Calculated properties

A substitutional Ir impurity at the Pb site (IrPb) in Pb<sub>2</sub>ZrTiO<sub>6</sub> [No. 160] (site 3a, first coordination shell 9 × O, average site–O distance 2.77 Å) was studied in r2SCAN meta-GGA (remark: a lower state may be missing; the spin is unsure), where its local moment on the Ir atom (charge +2, in its PAW sphere) equals 1.78 μB, its local moment on the Ir atom (charge +1, in its PAW sphere) equals 1.34 μB and its local moment on the Ir atom (charge 0, in its PAW sphere) equals 0.74 μB.